Calculated properties

Task: estimate the HSE06 on r2SCAN geometries result for an O atom (bonded to 1 In, 1 Ga and 2 Zn; to 1 In, 1 Ga and 1 Zn without the defect; 2.52 Å from the defect) at an O vacancy holding one H (charge -1; as H on metal; the missing O was bonded to 1 In, 1 Ga and 1 Zn; nearest metals Zn at 1.6 Å, In at 2.0 Å, Ga at 2.5 Å, Zn at 3.1 Å and Zn at 3.5 Å) in amorphous InGaZnO$_{4}$ quenched at 270 K/ps (remark: such values missed their lab check; a learned potential made the glass; it may ionize in a larger cell; metals trap two of the electrons, and in HSE06 such forms are almost never as stable as charge +1; includes a lasting rearrangement of the glass).
Answer: C_Q (e²qQ/h) of ¹⁷O -2.18 MHz